{"formula": "amorphous mixed oxide of indium, gallium and zinc in the atomic proportions 1:4:1", "case": "O atom (bonded to 1 In, 1 Ga and 1 Zn; 3.71 Å from the defect) at interstitial H (charge -1; as a hydroxyl; nearest metals Ga at 2.5 Å, Ga at 2.7 Å, In at 2.7 Å, In at 2.7 Å and Zn at 2.8 Å)", "xc": "LAK on r2SCAN geometries", "remark": "such values missed their lab check; a learned potential made the glass; metals trap two of the electrons, and in HSE06 such forms are almost never as stable as charge +1; includes a lasting rearrangement of the glass", "quadrupole coupling C_Q of ¹⁷O [MHz]": 4.66}
{"formula": "gaseous Mg(NEtMe)2", "case": "name: bis(ethylmethylamido)magnesium", "xc": "ωB97M-V//ωB97X-D3(BJ)", "change in the cation's energy on relaxing from the neutral's geometry [eV]": -0.23}
{"formula": "WC", "sg": "No. 187", "case": "freestanding NW (wire axis ∥ [0001], D = 1.59 nm), 54 atoms per repeat, as W27C27", "xc": "r2SCAN", "share of the bulk's bonds lost in the ideal cut (bonds of up to 2.64 Å) [%]": 11, "share of undercoordinated atoms in the ideal cut [%]": 33}
{"formula": "aqueous cleavage of the Si-Si bond of SiHF-Si on an edge of a ten-atom cage cut from silicon and capped with H, as on a (100) face (a cluster model of silicon) by acid hydrolysis with H3O⁺", "case": "3 further explicit waters, etchant at 1 mol/L, associative path", "xc": "ωB97M-V/SMD//B3LYP-D4", "remark": "this method missed its lab check; probably too high, as the hydronium must stay beside the bond", "Gibbs energy of the reactant complex relative to the separated reactants (25 °C) [kJ/mol]": 36.4, "Gibbs energy of the first transition state relative to the separated reactants (Si-O forms and 2 H transfers, 25 °C) [kJ/mol]": 129.7, "Gibbs energy of the intermediate relative to the separated reactants (adduct, 25 °C) [kJ/mol]": 122.4, "Gibbs energy of the second transition state relative to the separated reactants (Si-Si breaks and 2 H transfers, 25 °C) [kJ/mol]": 147.3, "Gibbs energy of the product complex relative to the separated reactants (25 °C) [kJ/mol]": -33.0}
{"formula": "Y-doped polar orthorhombic HfO₂ (Pca2₁) with Y on 6.25% of cation sites and charge-compensating vacancies on 1.56% of O sites", "case": "(001) film at +3% biaxial strain, one quasi-random Hf30Y2O63 cell, uniform polarization reversal with oxygen crossing the cation planes, through Pbcm", "xc": "r2SCAN+rVV10", "remark": "not checked against measurements", "switching barrier [meV per formula unit]": 171.6, "energy of the reversed state relative to the start, with the dopants left in place [meV per formula unit]": 4.5, "spontaneous polarization (half the charge switched along c) [μC/cm²]": 73.0}
{"formula": "bare, distorted (100) surface of cubic TaN", "case": "surface Ta atom (bonded to 5 N, and to N of the adsorbate; level with the adsorbate-free surface's top heavy atom) beside adsorbed atomic N, coverage 0.65 per nm²", "xc": "RPBE ΔSCF on r2SCAN+rVV10 geometries", "remark": "its lab check passed, but had no case like this; the thin slab distorts; the surface is metastable, as it has a lower form; the slab is probably too thin, so it may be 0.4 eV off; its calibration, in a metal, may not carry over; a bond of the surface opens", "core-level Ta 4f7/2 binding energy (from the Fermi level, calibrated to one measured line) [eV]": 22.90}
{"formula": "bare (001) surface of monoclinic ZrO₂", "case": "etch step *ZrF + HF(g) → *ZrF-F + H (on 1 O), where F is shared with Zr (HF splitting its H-F bond; once the site has reacted with 1 HF), 1.07 nm² cell", "xc": "HSE06-D3(BJ)//r2SCAN+rVV10", "remark": "the surface is metastable, as it has a lower form", "calculated gap of the thin slab with its surface states (before the step) [eV]": 5.02, "highest occupied level of the slab (before the step, relative to vacuum) [eV]": -8.31, "lowest unoccupied level of the slab (before the step, relative to vacuum) [eV]": -3.29, "calculated gap of the thin slab with its surface states (with the products adsorbed) [eV]": 5.07}
{"formula": "bare (110)-oriented Mo", "case": "band of the symmetric Mo-O stretch of OH bonded to three Mo (one mode per cell) at the reacting site after the step H2O → OH* + H* (H2O dissociates at a bond to H), 1.1 nm² cell", "xc": "r2SCAN+rVV10", "remark": "not checked against measurements; the product may have lower forms", "infrared intensity (per cell, field normal to the surface) [km/mol]": 0.5}
{"formula": "the reactant complex of the gas-phase reaction HfCp2Cl2 + Si(NH2)4 → Hf(NH2)CpCl2 + Si(NH2)3(cyclo[CHCHCHCHCH])", "case": "singlet; second reactant: a molecular model of an amino group; surface modeled: silicon nitride", "xc": "r2SCAN-D4//ωB97X-D3(BJ)", "remark": "not checked against measurements", "enthalpy at 298 K relative to the separated reactants [kJ/mol]": -21.2}
{"formula": "Mo adatom on a free-standing 1T-PtS₂ monolayer with a nearest-neighbour S divacancy across the layer, one vacancy in the top and one in the bottom face", "case": "at its deepest site", "xc": "r2SCAN+rVV10", "remark": "at its deepest site the atom has taken the place of one Pt, which it pushed off; a lower state that displaces an atom of the sheet isn't counted", "distance from the sheet's mid-plane [Å]": 0.33, "Hirshfeld moment of Mo [μB]": 1.67}
{"formula": "heterostructure of SiO₂ on 4H-SiC with (1-100) substrate orientation", "case": "interstitial C (charge +2; 1.6 Å into the amorphous SiO2 from the interface; nearest its centre are C at 0.0 Å, O at 1.1 Å and C at 1.3 Å) in a stack", "xc": "PBEsol on HSE06 geometries", "remark": "atoms' shifts narrowly missed their lab check; one small model of the interface; includes a wider rearrangement of the stack; atoms move off their sites", "initial-state Si 2p binding-energy shift caused by the defect (one atom 3.4 Å from the defect's centre) [eV]": 0.67, "initial-state O 1s binding-energy shift caused by the defect (one atom 3.5 Å from the defect's centre) [eV]": 0.97, "initial-state Si 2p binding-energy shift caused by the defect (one atom 3.5 Å from the defect's centre) [eV]": 0.70}
{"formula": "the gas-phase oxygen transfer Ir(hfac)(CO) + N2O → IrO(hfac)(CO) + N2", "case": "hfac: hexafluoroacetylacetonate", "xc": "transition-state theory with Eckart tunneling on PW6B95-D3(BJ)//ωB97X-D3(BJ)", "remark": "the same calculation in ωB97M-V missed its lab check on rates; needs a change of spin, so may be far slower; overstated, as the saddle lies below the reactants; strong spin-orbit coupling is left out; a far lower saddle may exist", "log10 of the rate constant in cm³ molecule⁻¹ s⁻¹ (100 °C, singlet path, high-pressure limit)": -13.8, "log10 of the rate constant in cm³ molecule⁻¹ s⁻¹ (200 °C, singlet path, high-pressure limit)": -13.6, "log10 of the rate constant in cm³ molecule⁻¹ s⁻¹ (300 °C, singlet path, high-pressure limit)": -13.5, "log10 of the rate constant in cm³ molecule⁻¹ s⁻¹ (400 °C, singlet path, high-pressure limit)": -13.4}